Pt₀.₂₅₄Ni₀.₇₄₆ (Fm-3m), randomly substituted solid solution
functional: r2SCAN
average magnitude of the local Ni spin moment (atomic spheres): 0.87 μ_B
average magnitude of the local Pt spin moment (atomic spheres): 0.32 μ_B

V0.375Sn0.625O2 (P42/mnm), random alloy
functional: r2SCAN+U
average magnitude of the local V spin moment (atomic spheres): 0.84 μ_B

Gd₀.₇₅La₁.₂₅O₃ (P-3m1), randomly substituted solid solution
functional: r2SCAN
average magnitude of the local Gd spin moment (atomic spheres): 6.84 μ_B

FePt0.75Pd0.25 (P4/mmm), random alloy
functional: r2SCAN
average magnitude of the local Fe spin moment (atomic spheres): 3.29 μ_B
average magnitude of the local Pd spin moment (atomic spheres): 0.38 μ_B
average magnitude of the local Pt spin moment (atomic spheres): 0.43 μ_B

YCo₀.₅Si₀.₅ (Cmcm), randomly substituted solid solution
functional: r2SCAN
average magnitude of the local Y spin moment (atomic spheres): 0.06 μ_B
average magnitude of the local Co spin moment (atomic spheres): 1.42 μ_B

Mg₁.₅Ni₀.₅GeO₄ (Fd-3m), randomly substituted solid solution
functional: r2SCAN+U
average magnitude of the local Ni spin moment (atomic spheres): 1.69 μ_B

La0.7Ca0.3Mg2Ni9 (R-3m), random alloy
functional: r2SCAN
average magnitude of the local La spin moment (atomic spheres): 0.06 μ_B
average magnitude of the local Ni spin moment (atomic spheres): 0.45 μ_B

Fe₀.₂₅Ga₀.₇₅P (F-43m), randomly substituted solid solution
functional: r2SCAN
average magnitude of the local Fe spin moment (atomic spheres): 3.31 μ_B

Mn₀.₇₅Ni₀.₂₅TiO₃ (R-3), randomly substituted solid solution
functional: r2SCAN+U
average magnitude of the local Mn spin moment (atomic spheres): 4.14 μ_B
average magnitude of the local Ni spin moment (atomic spheres): 1.70 μ_B

Mn₀.₅V₀.₅O₂ (Pnma), randomly substituted solid solution
functional: r2SCAN+U
average magnitude of the local V spin moment (atomic spheres): 0.81 μ_B
average magnitude of the local Mn spin moment (atomic spheres): 2.71 μ_B
average magnitude of the local O spin moment (atomic spheres): 0.05 μ_B

Cr0.5Zn0.5Pt3 (Pm-3m), random alloy
functional: r2SCAN
average magnitude of the local Cr spin moment (atomic spheres): 3.06 μ_B

Zn₀.₇₅Ni₀.₂₅CO₃ (R-3c), randomly substituted solid solution
functional: r2SCAN+U
average magnitude of the local Ni spin moment (atomic spheres): 1.73 μ_B